Compound & Symmetry & Functional & Near-Fermi-level density of states (DOS, window half-width ≈ 0.2 eV) [states/eV per atom] & Mean carrier speed at the Fermi energy [10⁵ m/s] \\
\hline
Ca$_{3}$Al & P$\bar{6}$m2, #187 & LDA (VWN) & 1.253 & 2.565 \\